DFT results

Q: What does CCSD(T)//ωB97X-D3(BJ) give for the gas-phase dissociative ionization e⁻ + IF → I + F⁺ + 2 e⁻ (remark: not checked against measurements)?
A: The 0 K thermochemical threshold energy is 20.03 eV.